According to hybrid DFT (HSE06), Ta replacing Sn adjacent to an O monovacancy in rutile SnO2 has a μ_spin(q = +3) of 0 μB and a μ_spin(q = +1) of 0 μB.
At the hybrid DFT (HSE06) level, F replacing O adjacent to Li replacing Be in bromellite (BeO) shows a μ_spin(q = +1) of 1 μB, a μ_spin(q = 0) of 0 μB and a μ_spin(q = -2) of 0 μB.
At the hybrid DFT (HSE06) level, B replacing Si adjacent to the H interstitial in 4H-SiC (No. 186) shows a μ_spin(q = 0) of 0 μB and a μ_spin(q = -1) of 1 μB.
At the hybrid DFT (HSE06) level, Sb on Si's site next to Sn on Ge's site in zinc-blende SiGe (F-43m) (an ordered alloy) shows a μ_spin(q = +1) of 0 μB.
At the hybrid DFT (HSE06) level, Al replacing Hf adjacent to Sc replacing Hf in polar orthorhombic HfO2 (No. 29) shows a μ_spin(q = -2) of 0 μB.
According to hybrid DFT (HSE06), Be on C's site next to S on C's site in C (Fd-3m) has a μ_spin(q = 0) of 0 μB and a μ_spin(q = -1) of 1 μB.
According to hybrid DFT (HSE06), a Si monovacancy in hafnon (HfSiO4) (remark: v_Si(0) can rearrange into a lower defect; v_Si can rearrange into a lower defect) has a μ_spin(q = 0) of 2 μB.
According to hybrid DFT (HSE06), a substitutional Bi atom adjacent to the Cl interstitial in Si (remark: Bi_Si–Cl_i(+2) is lower with its parts further apart) has a μ_spin(q = +2) of 0 μB.
At the hybrid DFT (HSE06) level, Zn on Ga's site next to a vacancy of N in wurtzite GaN (P63mc) shows a μ_spin(q = +2) of 0 μB and a μ_spin(q = 0) of 0 μB.
At the hybrid DFT (HSE06) level, C on Si's site next to a vacancy of Si in alpha-quartz SiO2 (P3221) (remark: C_Si–v_Si(-4) may not be converged; C_Si–v_Si can rearrange into a lower defect) shows a μ_spin(q = -4) of 0 μB.
At the hybrid DFT (HSE06) level, Si replacing Al adjacent to an Al monovacancy in α-Al2O3 (remark: Si_Al–v_Al can rearrange into a lower defect; another spin is within 0.1 eV) shows a μ_spin(q = +1) of 3 μB.
According to hybrid DFT (HSE06), Mg replacing Al adjacent to Mg replacing Al in rhombohedral LaAlO3 (remark: the host may rearrange around Mg_Al–Mg_Al(+2)) has a μ_spin(q = +2) of 2 μB.
At the hybrid DFT (HSE06) level, Zn replacing Ga adjacent to the H interstitial in CuAu-I ordered In0.5Ga0.5As (No. 115) (chemically ordered alloy) shows a μ_spin(q = 0) of 0 μB.
At the hybrid DFT (HSE06) level, Mg on Ga's site next to a vacancy of P in zinc-blende GaP (F-43m) shows a μ_spin(q = +2) of 0 μB, a μ_spin(q = 0) of 0 μB, a μ_spin(q = -1) of 1 μB, a μ_spin(q = -2) of 0 μB and a μ_spin(q = -3) of 1 μB.
At the hybrid DFT (HSE06) level, P replacing Si adjacent to a Si-on-N antisite in β-Si3N4 (No. 176) (remark: P_Si–Si_N(0) can rearrange into a lower defect; P_Si–Si_N can rearrange into a lower defect) shows a μ_spin(q = 0) of 0 μB.
At the hybrid DFT (HSE06) level, Ca on Zr's site next to interstitial F in monoclinic ZrO2 (P21/c) (remark: Ca_Zr–F_i can rearrange into a lower defect) shows a μ_spin(q = -3) of 0 μB.